4H-SiC, pair made of P on the Si site and Ti on the Si site, 4H polytype, charge +1, C1 symmetry by r²SCAN → interatomic distance d_P–C from the defect P, averaged over 4 adjacent C atoms 1.812 Å, total spin magnetic moment 0 μB